First-principles data

With r2SCAN, we obtain for La2Ni3IrGe4 in P4mm a permittivity at 633 nm (ε1) of -3.3 and a permittivity at 633 nm (ε2) of 14. Calculations on Ga6AlSn in P4/mmm, tetragonal with r2SCAN yield a permittivity at 633 nm (ε1) of -59 and a permittivity at 633 nm (ε2) of 25. Calculations on Mg5Au4Zn4 in I4/m with r2SCAN yield a permittivity at 633 nm (ε1) of -23 and a permittivity at 633 nm (ε2) of 19. With r2SCAN, we obtain for Ca3Si4 in Immm a permittivity at 633 nm (ε1) of 3.3 and a permittivity at 633 nm (ε2) of 5.0. With r2SCAN, we obtain for LaCu2Ag in R-3m, rhombohedral a permittivity at 633 nm (ε1) of -4.9 and a permittivity at 633 nm (ε2) of 11. Calculations on TiTaNi6 in P-6m2, hexagonal with r2SCAN yield a permittivity at 633 nm (ε1) of 15 and a permittivity at 633 nm (ε2) of 41. Calculations on SmZnTl in P63/mmc, hexagonal with r2SCAN yield a permittivity at 633 nm (ε1) of -0.83 and a permittivity at 633 nm (ε2) of 16. Calculations on In3Ga7 in C2/m, monoclinic with r2SCAN yield a permittivity at 633 nm (ε1) of -46 and a permittivity at 633 nm (ε2) of 21. Calculations on Mg4NiPt2 in R-3m, rhombohedral with r2SCAN yield a permittivity at 633 nm (ε1) of -8.2 and a permittivity at 633 nm (ε2) of 12. Calculations on W3Rh2Ir3 in Immm, orthorhombic with r2SCAN yield a permittivity at 633 nm (ε1) of 0.80 and a permittivity at 633 nm (ε2) of 41. Calculations on CaPd6Al12 in R-3m, rhombohedral with r2SCAN yield a permittivity at 633 nm (ε1) of 2.8 and a permittivity at 633 nm (ε2) of 32. Calculations on Y2PdSn in Amm2, orthorhombic with r2SCAN yield a permittivity at 633 nm (ε1) of 0.92 and a permittivity at 633 nm (ε2) of 18.